First-principles data

Formula & Case & Method & Remark & Adsorption energy, with more negative values meaning stronger binding [eV] & Adsorption energy difference from the bare surface (positive if weaker) [eV] \\
\hline
CO(ads) on F-precovered Mo(110) with an F areal density of 10.7 × 10^14 cm⁻² & slab area 1.12 × 10⁻¹⁴ cm² per cell & rev-vdW-DF2 & this method missed its lab check on clean surfaces; the layer rearranges into a higher form than its reference, and a lower one may exist; the layer has a lower arrangement that the search missed & -1.54 & 0.43 \\